Computed values

Sc<sub>2</sub>CuHg in Fm-3m
functional: r²SCAN, fully quasi-harmonic
mean linear thermal expansion at 300 K in the full quasi-harmonic approximation by r2SCAN: 14.7 10⁻⁶/K

VOF<sub>2</sub> (vanadium oxydifluoride) in Fdd2
functional: a test of r²SCAN's magnetic order (no splitting calculated)
mean altermagnetic splitting in HSE06: 0.000 eV

BN (boron nitride) in P6<sub>3</sub>/mmc
functional: PBE
density: 1.76 g/cm³
energy above competing phases: -1139 meV/atom
cohesive energy: 7.02 eV/atom
measured: BN (cubic, F-43m): density 3.48 g/cm³ (theoretical full density); BN (phase not stated): cohesive energy 6.68 eV per atom (bulk 3D crystal)

Na13Ca2U2P3 in R-3m
functional: PET-OMat, quasi-harmonic to first order, on a structure that the potential relaxed and DFT didn't
mean linear thermal expansion at 300 K by a learned potential: 39.9 10⁻⁶/K
mean Grüneisen parameter at 300 K by a learned potential: 1.10
thermal pressure coefficient at 300 K by a learned potential: 1.27 MPa/K
thermal expansion along a at 300 K by a learned potential: 35.4 10⁻⁶/K
thermal expansion along b at 300 K by a learned potential: 35.4 10⁻⁶/K
thermal expansion along c at 300 K by a learned potential: 48.9 10⁻⁶/K

Cu<sub>2</sub>Hg<sub>4</sub>S<sub>5</sub> in Amm2
functional: r²SCAN
density: 7.08 g/cm³
energy above competing phases: 54 meV/atom
cohesive energy: 2.41 eV/atom

RuVSe in F-43m, double counting: fixed, kelvin: 600
functional: PBEsol+DMFT at 600 K with a fixed double counting
magnetic ions' share of the states at the poorer edge of the gap by DMFT, taken as 0 if there is no gap or a wide band sets it: 0.0 %

double perovskite Ca<sub>2</sub>InOsO<sub>6</sub>
functional: r²SCAN
spin polarisation of a current along its best direction: 0.0 %
largest altermagnetic splitting: 0.00 eV
mean altermagnetic splitting: 0.000 eV
lead of the best altermagnetic order over the best other: -2.1 meV per magnetic atom

KWF7 in R3
functional: r²SCAN+U
net magnetic moment: 0.00 μB/atom